Calculations on CoLuRh (Imma, #74) (biaxial ε∥ = +3%, (001) plane) with DFT-PBEsol yield a longest center-to-vertex distance in the Rh coordination polyhedron of 2.972 angstrom and a strain perpendicular to the (001) plane of -2.860 %.